DFT results

Within r2SCAN+rVV10, Cu₃Sm₃Sb₄ (I4̄3d, cubic) is found to have a volume per atom of 22.2 Å³/atom.
BiCaNa₃Cs₄Te₃ (C2/m, monoclinic) was studied in HSE06+D3, where its volume per atom equals 38.5 Å³/atom.
Within r2SCAN, LaRbCs₂F₆ (P2₁/c, monoclinic) is found to have a volume per atom of 24.0 Å³/atom.
AlInTlKTe₄ (P4/nbm, tetragonal) was studied in r2SCAN+rVV10, where its volume per atom equals 32.4 Å³/atom.